{"compound": "PtNiSi", "space_group": "P4/nmm", "method": "GGA-PBEsol", "formation energy [eV/atom]": -0.71}
{"compound": "RuPt", "space_group": "P4/mmm", "system": "under +2.25% shear between [100] and [001]", "method": "rSCAN", "density of states within about 0.2 eV of the Fermi level [states/eV per atom]": 1.349, "mean Fermi velocity [10⁵ m/s]": 5.025}
{"compound": "Pb2Cd2SSe3", "space_group": "Pm", "system": "under +1.2% shear between [001] and [010]", "method": "DD-RSH-CAM", "calculated band gap [eV]": 0.97}
{"compound": "TiSn2O6", "space_group": "P-31m", "method": "WC", "formation energy [eV/atom]": -2.03}